ordered Al0.8In0.2As0.4Sb0.6 in Cm, no. 8 by vdW-DF2 (remark: doubtful: it includes the strain energy of another functional's geometry) → energy of mixing from In5As2Sb3 and Al5As2Sb3 in the Cm structure 7.373 meV/atom